Computed values

At the HSE06@PBE level, zinc-blende CdSe(110) surface in F-43m (10.8-Å-thick slab) shows an ionization energy of 6.20 eV. In experiments on CdSe (wurtzite, P63mc), the ionisation energy is 6.62 eV ((110) face, photothreshold).
According to PBEsol, wurtzite CuCl(10-10) surface (10.0-Å-thick slab) has an electron affinity of 4.23 eV.
At the PBE level, cubic Al2Pd in Fm-3m shows a lattice constant a of 5.943 Å, a density of 5.074 g/cm³, a mean distance to the nearest neighbour of 2.574 Å and a shortest distance between two atoms of 2.574 Å.
According to PBE, Ga2PN in P3m1 has a density of 4.747 g/cm³, a mean distance to the nearest neighbour of 2.089 Å, a mean distance from N to its 4 nearest neighbours of 2.088 Å and a mean distance from P to its 4 nearest neighbours of 2.303 Å.
According to LDA, In4AlP3SbAs in Pm has an energy of mixing from In4AlP3As2 and In4AlP3Sb2 in the R3m structure of 3.731 meV/atom.
At the SCAN level, monoclinic GaAlSc2O6 in Cm (remark: doubtful: it includes the strain energy of another functional's geometry) shows an energy of formation of -3.33 eV/atom.
At the PBEsol level, substitutional Co on the Ni site (CoNi) in ilmenite-type NiMnO3 in R-3 (1 out of 8) shows a lattice constant a of 4.839 Å, a lattice constant c of 13.37 Å, a mean distance from the doped site to its 6 nearest neighbours of 2.005 Å and a change in volume per atom of 0.168 %.
At the r2SCAN level, substitutional Mg on the Al site (MgAl) in trigonal AlBN2 in P3m1 (1 out of 9) (remark: doubtful: it includes the strain energy of another functional's geometry) shows a substitution energy of 3.83 eV.